crystal & space group & system & method & remark & formation energy [eV per atom] & experiment \\
\hline
rutile SnO2 & P42/mnm & - & PBEsol & - & -1.77 & formation enthalpy -580.7 kJ/mol (tetragonal, 298 K) \\
Ba1 Hf1 O6 Sr1 Ti1 & Pmm2 & - & PBE & - & -3.21 & - \\
Ge2 S5 Sc2 & P-3m1 & - & PET-MAD-S 1.6 (machine-learned potential) & doubtful: it includes the strain energy of another functional's geometry & -1.27 & - \\
intermetallic Cu3Sn & P63/mmc & - & r2SCAN & - & 0.02 & Cu3Sn (ε): formation enthalpy -31 kJ/mol (298 K) \\
Al2NP & R-3m & - & PBEsol & - & -0.53 & - \\
InSb (indium antimonide) & - & - & PET-MAD-S 1.6 (machine-learned potential) & - & -0.24 & formation enthalpy -30.5 kJ/mol (zincblende, 300 K) \\
Ta2O5 & Pmmn & - & r2SCAN & - & -3.10 & Ta2O5 (β): formation enthalpy -489 kcal/mol (powder, 298.15 K, combustion bomb calorimetry) \\
C1 Si3 Ta4 & Pm-3m & - & MACE-MPA-0 (machine-learned potential) & - & 0.02 & - \\
Cr1 Ge1 Te3 & - & 2D form & PET-OMat-S (machine-learned potential) & - & -0.18 & - \\
As3 Ga3 In1 Sb1 & Cm & - & LDA & - & -0.22 & - \\
Al1 In1 N5 Sc2 Y1 & Imm2 & - & LDA & doubtful: it includes the strain energy of another functional's geometry & -1.76 & - \\
Cd1 Hg3 S1 Se1 Te2 & Cm & - & PBE & - & -0.23 & - \\
Al1 B4 In1 N6 & Cm & - & PBE & - & -0.84 & - \\
Ge3 S1 Se3 Sn1 & Pm & - & rev-vdW-DF2 & - & -0.32 & - \\
RuNiSi2 (ruthenium nickel silicide) & P21 & - & PET-OMat-S (machine-learned potential) & - & -0.59 & - \\
S1 Te2 Zr3 & R32 & - & r2SCAN+SOC & doubtful: it includes the strain energy of another functional's geometry & -1.20 & - \\